## NbMo3S6Se2 (Pm)
LDA results
remark: doubtful: it includes the strain energy of another functional's geometry
formation energy: -1.08 eV per atom